Simulation summary

Within r2SCAN on HSE06 geometries, Mn on Si's site in 3C-SiC (space group F-43m) (3C polytype, charge -2, spin 5/2, about Td symmetry, nucleus: C with 4 Si at 1.87 to 1.90 Å, 4.78 Å from the atom with the most spin, mean of 12 alike) (remark: in a test radical the isotropic part was over 25% off the all-electron value) is found to have a ¹³C isotropic hyperfine parameter a_iso of 3.56 MHz and a ¹³C anisotropic hyperfine parameter b (A∥ = a + 2b) of 0.28 MHz. Within HSE06, W_C in C (space group Fd-3m) (charge +1, spin 1/2, about D2d symmetry, nucleus: C with 4 C at 1.54 to 1.56 Å, 2.96 Å from the atom with the most spin, mean of 8 alike) is found to have a ¹³C isotropic hyperfine parameter a_iso of 1.01 MHz, a ¹³C anisotropic hyperfine parameter b (A∥ = a + 2b) of 0.74 MHz and an atomic spin population (Voronoi partitioning) of 0.003 electrons.